Computed values

## amorphous InGaZnO4 quenched at 270 K/ps, Zn atom (with a share of the trapped electrons; neighbours O at 1.89 and 1.94 Å; nearest metal Ga at 2.54 Å; 1.62 Å from the defect) at an O vacancy (charge 0; the missing O was bonded to 2 Ga and 1 Zn; nearest metals Zn at 1.6 Å, Ga at 1.8 Å, Ga at 1.8 Å, Zn at 3.2 Å and In at 3.4 Å)
LAK on r²SCAN geometries results
remark: such values missed their lab check; a learned potential made the glass
nuclear quadrupole coupling constant C_Q of ⁶⁷Zn: 42.3 MHz
asymmetry parameter η of the electric field gradient tensor: 0.28

## amorphous phase of In-Ga-Zn-O with 1:2:1 cation stoichiometry, Zn atom (bonded to 4 O at 1.91 to 1.99 Å), non-defective cell, melt-quench realization 4
LAK on r²SCAN geometries results
remark: such values missed their lab check; a learned potential made the glass
nuclear quadrupole coupling constant C_Q of ⁶⁷Zn: 17.7 MHz

## amorphous phase of In-Ga-Zn-O with 2:1:2 cation stoichiometry, Zn atom (bonded to 5 O; 3.87 Å from the defect) at interstitial H (charge +1; as a hydroxyl; nearest metals Ga at 2.4 Å, In at 2.4 Å, In at 2.7 Å, Zn at 2.8 Å and Zn at 3.0 Å)
LAK on r²SCAN geometries results
remark: such values missed their lab check; a learned potential made the glass
nuclear quadrupole coupling constant C_Q of ⁶⁷Zn: -7.3 MHz

## amorphous phase of In-Ga-Zn-O with 1:1:4 cation stoichiometry, Zn atom (bonded to 4 O at 1.96 to 2.07 Å), non-defective cell, melt-quench realization 3
r²SCAN results
remark: such values missed their lab check; a learned potential made the glass
nuclear quadrupole coupling constant C_Q of ⁶⁷Zn: 13.4 MHz
asymmetry parameter η of the electric field gradient tensor: 0.66

## amorphous phase of In-Ga-Zn-O with 1:1:2 cation stoichiometry, Zn atom (bonded to 4 O; 1.97 Å from the defect) at an O vacancy (charge +2; the missing O was bonded to 2 In and 2 Zn; nearest metals Zn at 2.0 Å, In at 2.4 Å, In at 2.4 Å, Zn at 3.0 Å and Ga at 3.4 Å)
LAK on r²SCAN geometries results
remark: such values missed their lab check; a learned potential made the glass; includes a lasting rearrangement of the glass
nuclear quadrupole coupling constant C_Q of ⁶⁷Zn: 17.2 MHz

## amorphous In-Zn oxide (In:Zn = 1:3), Zn atom (bonded to 3 O; to 4 O without the defect; 1.63 Å from the defect) at an O vacancy (charge 0; the missing O was bonded to 2 In and 2 Zn; nearest metals Zn at 1.6 Å, Zn at 1.8 Å, In at 1.9 Å, In at 2.8 Å and Zn at 2.9 Å)
r²SCAN results
remark: such values missed their lab check; a learned potential made the glass
nuclear quadrupole coupling constant C_Q of ⁶⁷Zn: -11.9 MHz
asymmetry parameter η of the electric field gradient tensor: 0.65

## amorphous phase of In-Ga-Zn-O with 5:1:3 cation stoichiometry, Zn atom (bonded to 5 O at 1.93 to 2.37 Å), non-defective cell, melt-quench realization 2
r²SCAN results
remark: such values missed their lab check; a learned potential made the glass
nuclear quadrupole coupling constant C_Q of ⁶⁷Zn: 16.1 MHz
asymmetry parameter η of the electric field gradient tensor: 0.15

## amorphous phase of In-Ga-Zn-O with 4:2:3 cation stoichiometry, Zn atom (bonded to 4 O; 3.85 Å from the defect) at interstitial H (charge +1; as a hydroxyl; nearest metals In at 2.6 Å, In at 2.7 Å, Zn at 2.9 Å, In at 3.2 Å and In at 3.3 Å)
LAK on r²SCAN geometries results
remark: such values missed their lab check; a learned potential made the glass
nuclear quadrupole coupling constant C_Q of ⁶⁷Zn: -14.5 MHz

## amorphous phase of In-Ga-Zn-O with 5:1:6 cation stoichiometry, Zn atom (bonded to 5 O; 3.70 Å from the defect) at an O vacancy (charge +2; the missing O was bonded to 1 In, 1 Ga and 2 Zn; nearest metals In at 2.2 Å, Zn at 2.6 Å, Zn at 2.8 Å, Ga at 2.9 Å and Zn at 3.0 Å)
r²SCAN results
remark: such values missed their lab check; a learned potential made the glass; the structure isn't a minimum in HSE06
nuclear quadrupole coupling constant C_Q of ⁶⁷Zn: 13.7 MHz
asymmetry parameter η of the electric field gradient tensor: 0.65

## a-GaZnO (Ga:Zn = 1:5), Zn atom (bonded to 4 O at 1.90 to 2.02 Å), non-defective cell, melt-quench realization 1
r²SCAN with semicore states results
remark: such values missed their lab check; a learned potential made the glass
nuclear quadrupole coupling constant C_Q of ⁶⁷Zn: 18.2 MHz

## amorphous phase of In-Ga-Zn-O with 2:2:1 cation stoichiometry, Zn atom (bonded to 4 O and 1 H; to 4 O without the defect; 1.81 Å from the defect) at interstitial H (charge -1; as H on metal; nearest metals Ga at 1.7 Å, Zn at 1.8 Å, Zn at 2.7 Å, Ga at 3.0 Å and Ga at 3.1 Å)
LAK on r²SCAN geometries results
remark: such values missed their lab check; a learned potential made the glass; usually not the lowest form at this charge
nuclear quadrupole coupling constant C_Q of ⁶⁷Zn: 10.8 MHz

## amorphous In-Ga-Zn oxide (In:Ga:Zn = 2:1:1), Zn atom (bonded to 4 O; 3.35 Å from the defect) at an O vacancy holding one H (charge +1; as H on metal; the missing O was bonded to 1 Ga and 2 Zn; nearest metals Ga at 1.9 Å, Zn at 2.0 Å, Zn at 2.8 Å, Zn at 3.0 Å and Zn at 3.3 Å)
LAK on r²SCAN geometries results
remark: such values missed their lab check; a learned potential made the glass
nuclear quadrupole coupling constant C_Q of ⁶⁷Zn: -11.3 MHz

## amorphous phase of In-Ga-Zn-O with 1:3:2 cation stoichiometry, Zn atom (bonded to 4 O at 1.92 to 2.02 Å), non-defective cell, melt-quench realization 1
LAK on r²SCAN geometries results
remark: such values missed their lab check; a learned potential made the glass
nuclear quadrupole coupling constant C_Q of ⁶⁷Zn: 15.6 MHz

## amorphous phase of In-Ga-Zn-O with 3:1:1 cation stoichiometry, Zn atom (bonded to 5 O; 3.51 Å from the defect) at interstitial H (charge -1; as H on metal; nearest metals In at 1.8 Å, Zn at 1.9 Å, Ga at 2.7 Å, In at 2.9 Å and In at 3.3 Å)
LAK on r²SCAN geometries results
remark: such values missed their lab check; a learned potential made the glass; usually not the lowest form at this charge
nuclear quadrupole coupling constant C_Q of ⁶⁷Zn: 20.0 MHz

## amorphous phase of In-Ga-Zn-O with 3:1:2 cation stoichiometry, Zn atom (bonded to 5 O at 1.89 to 2.40 Å), non-defective cell, melt-quench realization 2
r²SCAN with semicore states results
remark: such values missed their lab check; a learned potential made the glass
nuclear quadrupole coupling constant C_Q of ⁶⁷Zn: -28.1 MHz

## amorphous phase of In-Ga-Zn-O with 1:3:6 cation stoichiometry, Zn atom (bonded to 4 O; 3.72 Å from the defect) at an O vacancy holding one H (charge -1; as H on metal; the missing O was bonded to 1 Ga and 3 Zn; nearest metals Ga at 1.7 Å, Zn at 2.0 Å, Zn at 2.7 Å, Zn at 3.1 Å and Zn at 3.2 Å)
HSE06 on r²SCAN geometries results
remark: such values missed their lab check; a learned potential made the glass; it may ionize in a larger cell; metals trap two of the electrons, and in HSE06 such forms are almost never as stable as charge +1; the sign means little, as η is near 1
nuclear quadrupole coupling constant C_Q of ⁶⁷Zn: -33.1 MHz

## a-InZnO (In:Zn = 1:1), Zn atom (bonded to 4 O; to 5 O without the defect; 2.64 Å from the defect) at an O vacancy (charge 0; the missing O was bonded to 1 In and 3 Zn; nearest metals In at 1.7 Å, Zn at 1.7 Å, Zn at 1.7 Å, Zn at 2.6 Å and Zn at 3.3 Å)
r²SCAN results
remark: such values missed their lab check; a learned potential made the glass
nuclear quadrupole coupling constant C_Q of ⁶⁷Zn: 22.0 MHz
asymmetry parameter η of the electric field gradient tensor: 0.37

## amorphous In-Zn oxide (In:Zn = 1:2), Zn atom (bonded to 4 O at 1.95 to 2.03 Å), defect-free, quenched sample 2
HSE06 on r²SCAN geometries results
remark: such values missed their lab check; a learned potential made the glass
nuclear quadrupole coupling constant C_Q of ⁶⁷Zn: 18.3 MHz

## a-GaZnO (Ga:Zn = 1:2), Zn atom (bonded to 4 O at 1.93 to 2.02 Å), non-defective cell, melt-quench realization 1
r²SCAN results
remark: such values missed their lab check; a learned potential made the glass
nuclear quadrupole coupling constant C_Q of ⁶⁷Zn: 15.9 MHz
asymmetry parameter η of the electric field gradient tensor: 0.34

## amorphous phase of In-Ga-Zn-O with 2:1:3 cation stoichiometry, Zn atom (bonded to 5 O; to 4 O without the defect; 3.82 Å from the defect) at an O vacancy (charge 0; the missing O was bonded to 1 In, 1 Ga and 2 Zn; nearest metals Zn at 1.7 Å, In at 1.7 Å, Ga at 2.0 Å, Zn at 2.4 Å and Zn at 3.5 Å)
r²SCAN results
remark: such values missed their lab check; a learned potential made the glass; it may ionize in a larger cell; includes a lasting rearrangement of the glass
nuclear quadrupole coupling constant C_Q of ⁶⁷Zn: -21.9 MHz
asymmetry parameter η of the electric field gradient tensor: 0.88

## a-InZnO (In:Zn = 1:5), Zn atom (bonded to 4 O; 2.67 Å from the defect) at an O vacancy holding one H (charge +1; as H on metal; the missing O was bonded to 1 In and 4 Zn; nearest metals Zn at 1.8 Å, Zn at 2.2 Å, In at 2.2 Å, Zn at 2.6 Å and Zn at 2.7 Å)
r²SCAN results
remark: such values missed their lab check; a learned potential made the glass
nuclear quadrupole coupling constant C_Q of ⁶⁷Zn: -16.2 MHz
asymmetry parameter η of the electric field gradient tensor: 0.40